Simulation summary

glassy TiSi2O6, one He atom, guest stationary in the most stable position of one cell, its centre 2.87 Å from the nearest atom of the empty glass, nearest guest–host pair He–O at 3.11 Å
functional: r2SCAN+rVV10
remark: a learned potential made the glass; bonds of the glass change; counted from a lower form of the glass
largest harmonic wavenumber of the guest species with the host immobilized: 100 cm⁻¹
2nd highest harmonic frequency of the guest (host atoms fixed): 70 cm⁻¹
guest harm. vib. freq. (3rd highest, glass fixed): 70 cm⁻¹